Computed values

With PBE0-D3(BJ) on r2SCAN+rVV10 geometries, we obtain for the reaction Si-O + HCl → Si-Cl + H-O of one molecule with one Si-O bond in H-free a-SiO_xC_y with 9 at.% C (cell composition Si42C10O64) (one typical bond, r = 1.66 Å, θ(Si–O–Si) = 129°, nearest neighbors of attacked Si: 3 O and 1 C, of leaving O: 2 Si) (remark: barely checked against measurements; the glass is a bond-switching model; probably about 0.2 eV too low, to judge by coupled cluster on molecules) an E(TS) − E(free molecule) − E(empty glass) of 1.73 eV and a reaction barrier measured from the molecule's most stable state beside the bond of 2.17 eV.